DFT results

Crystal  Space group  Theory  Remark  Formation energy referenced to the P-3m1 phases of Mg2SeI2 and Mg2SeBr2 [meV per atom]
Mg2SeIBr  C2/m  SCAN  doubtful: it includes the strain energy of another functional's geometry  -0.940